RbHf<sub>2</sub>Sb<sub>3</sub>O<sub>12</sub> (R-3c) by r2SCAN meta-GGA => electronic contribution to the dielectric constant from r2SCAN 3.11
Sc<sub>2</sub>Mg (Cmcm) by r2SCAN meta-GGA => shear elastic modulus 26 GPa, E-modulus 67 GPa
TlIn<sub>26</sub>P<sub>27</sub> (F-43m) by r2SCAN+rVV10 => shear elastic modulus 34 GPa, E-modulus 87 GPa
Ir<sub>4</sub>BeAl<sub>3</sub> (P4/mmm) by r2SCAN meta-GGA (remark: 60% if the elements aren't told apart) => relative area of the most exposed facet family in the Wulff construction 32 %
CsBaI<sub>3</sub> (Cmcm) by r2SCAN+rVV10 => cell volume per atom 50.6 A^3/atom
Cu<sub>4</sub>SiP<sub>8</sub>(110) surface (I4<sub>1</sub>/a) by r2SCAN meta-GGA => E<sub>surf</sub> 0.93 J/m²
NiW<sub>23</sub>N<sub>48</sub> (P1) by r2SCANh => calculated bandgap 0.65 eV
Sr<sub>2</sub>Ca<sub>2</sub>MnFe<sub>3</sub>O<sub>12</sub> (Pm) by r2SCAN+U => calculated bandgap 0.00 eV
CdMoN<sub>2</sub> (P6<sub>3</sub>mc) by r2SCAN+rVV10 => shear elastic modulus 90 GPa, E-modulus 237 GPa
MgTiGa<sub>2</sub>(110) surface (P4/mmm) by r2SCAN meta-GGA => WF 3.81 eV
Zr<sub>3</sub>AlO(130) surface (Cmcm) by r2SCAN meta-GGA => non-dissociative H<sub>2</sub> adsorption energy with the r2SCAN functional -0.51 eV
FeCo<sub>5</sub> (Cmmm) by r2SCAN meta-GGA => enthalpy of formation -0.01 eV/atom
SrCu<sub>5</sub>P<sub>3</sub> (Cmcm) by r2SCAN meta-GGA => theoretical density 6.10 g/cm^3, decomposition energy (negative if stable) -4 meV per atom, cohesion energy 3.91 eV/atom, DOS at E<sub>F</sub> 0.35 per eV per atom
Ni<sub>5</sub>ZrO<sub>4</sub>(BO<sub>3</sub>)<sub>2</sub> (Pmc2<sub>1</sub>) by r2SCAN+U => lowest antisite pair formation energy -1.63 eV
Ti<sub>10</sub>Sn<sub>3</sub>Sb<sub>3</sub> (P-62m) by r2SCAN meta-GGA => theoretical density 6.59 g/cm^3, decomposition energy (negative if stable) 18 meV per atom, cohesion energy 4.49 eV/atom, DOS at E<sub>F</sub> 0.53 per eV per atom
VSe<sub>5</sub> (P-1) by r2SCAN+rVV10 => cell volume per atom 24.5 A^3/atom
LiLaTl(11-20) surface (P-62m) by r2SCAN meta-GGA (remark: on the LiLa2 side of (11−20), C next to La, H to La and Tl) => r2SCAN E<sub>act</sub> for surface dissociation of CH<sub>4</sub> (gas-phase initial state) 0.784 eV, r2SCAN CH<sub>4</sub>* dissociation barrier 0.95 eV, E<sub>TS</sub>(CH<sub>4</sub> dissociation, r²SCAN) 0.78 eV, r2SCAN dissociative adsorption energy of CH<sub>4</sub> (adjacent fragments) -0.03 eV
HfTaC<sub>2</sub>(10-14) surface (R-3m) by r2SCAN meta-GGA => non-dissociative H<sub>2</sub>O adsorption energy with the r2SCAN functional -0.77 eV
Cu<sub>2</sub>HgSnTeS<sub>3</sub> (Cm) by HSE06 with spin-orbit coupling => valley splitting Δ<sub>v</sub> of the valence band edge at the HSE06 level 0.000 meV, direct–fundamental bandgap difference ΔE<sub>g</sub> in HSE06 with SOC 0.00 eV
HfIrCu(110) surface (Imma) by r2SCAN meta-GGA => WF 4.01 eV
zinc diselenide (ZnSe<sub>2</sub>) (P-42<sub>1</sub>m) by HSE06 hybrid DFT => enthalpy of formation -0.49 eV/atom
NaMgBi (P-62m) by r2SCAN+rVV10 => magnetic moment 0.00 Bohr magnetons per atom
Cr<sub>3</sub>CN (Cmcm) by r2SCAN meta-GGA => theoretical density 6.35 g/cm^3, decomposition energy (negative if stable) 123 meV per atom, cohesion energy 4.80 eV/atom, DOS at E<sub>F</sub> 0.49 per eV per atom
GdTeI (Pmmn) by r2SCAN+rVV10 => theoretical density 5.86 g/cm^3, decomposition energy (negative if stable) 6 meV per atom, cohesion energy 4.37 eV/atom
Al4SiC4 (P63mc) by the study of doping limits (r2SCAN, against HSE06's band edges) => n-type pinning energy below the CBM 0.80 eV, p-type doping limit above the VBM 1.20 eV
α-zinc orthovanadate, ion: H, by: interstitial, directions: 3 by a learned potential (on structures that it relaxed and DFT didn't) => 3D migration barrier of interstitial H (machine-learning potential) 0.903 eV
Be<sub>7</sub>Al<sub>8</sub>ReSi<sub>8</sub>N<sub>24</sub> (P1) by r2SCAN meta-GGA => enthalpy of formation -1.27 eV/atom
Sc<sub>4</sub>ZrN<sub>5</sub> (Immm) by r2SCAN meta-GGA => crystal elongation from the Wulff construction 1, particle flatness (Wulff model) 1, Wulff-shape surface energy Σγ_hkl A<sub>hkl</sub>/ΣA_hkl 1.43 J/m², energy of formation for a particle 5 nanometres in size -2.015 eV/atom, ECS sphericity 0.81
Fe2CoPdPt4 (P4mm) by r2SCAN meta-GGA => B<sub>0</sub> 221 GPa
InSbSe(001) surface (C2/m) by r2SCAN+rVV10 => E<sub>surf</sub> 0.15 J/m²
Sb2Se2S (Pnma) by perturbation theory for the dielectric response (r2SCAN) => clamped-ion dielectric constant ε<sub>∞</sub> for polaron modeling 12.60
orthorhombic perovskite barium metaplumbate(101) surface by r2SCAN meta-GGA => E<sub>surf</sub> 0.92 J/m²